According to AMSET (on r²SCAN+U's bands), Pb2TiO6 (space group P42/mnm, tetragonal) (wavelength: 450, thickness: 1000, diameter: 30, bias: 2, gap: HSE06, bands: semilocal) has an electron mobility in the photodiode of 215.2 cm² V⁻¹ s⁻¹ and a hole mobility in the photodiode of 13.6 cm² V⁻¹ s⁻¹.